{"compound": "orthorhombic B6MgRuSc", "space_group": "Pbam", "method": "r²SCAN+rVV10", "net moment [μB per atom]": 0.0}
{"compound": "(103)-oriented tetragonal Ru4SnTa2Zn surface", "space_group": "I41/amd", "method": "DFT (r2SCAN)", "work function [eV]": 4.3}
{"compound": "PdPtSe2", "space_group": "P42/m", "method": "DFT (r2SCAN)", "net moment [μB per atom]": 0.0}
{"compound": "cubic O6TeZn3", "space_group": "Ia-3", "method": "DFT (r2SCAN)", "energy of formation [eV per atom]": -1.4}
{"compound": "hexagonal RuS", "space_group": "P63/mmc", "method": "DFT (r2SCAN)", "density [g/cm³]": 7.69, "energy above competing phases [meV/atom]": 324, "cohesive energy [eV/atom]": 4.83, "states at Fermi level [per eV per atom]": 0.62}
{"compound": "tetragonal ErRu2Si2", "space_group": "I4/mmm", "method": "Meep, on r²SCAN", "wire-grid extinction ratio at 365 nm [dB]": 22.1, "wire-grid transmittance at 365 nm [%]": 66}
{"compound": "(0001)-oriented hexagonal F6NaNb3O5 surface", "space_group": "P6322", "method": "DFT (r2SCAN)", "remark": "may be polar", "surface energy [J/m²]": 0.7}
{"compound": "orthorhombic B2Mo4SiTc", "space_group": "Amm2", "method": "DFT (r2SCAN)", "net moment [μB per atom]": 0.0}